First-principles data

[HSE] an O vacancy with added F near the interface of Si4O5N2 on Si(001), 4.7 Å into the amorphous Si4O5N2 from interface 1 (remark: one site in one model; shallow levels aren't counted; its depth differs with its charge): charge state of lowest formation energy with E_F at the silicon valence band edge = 1 e, stable defect charge at the n-type limit of the Si gap (E_F = E_CBM) = 0.00 e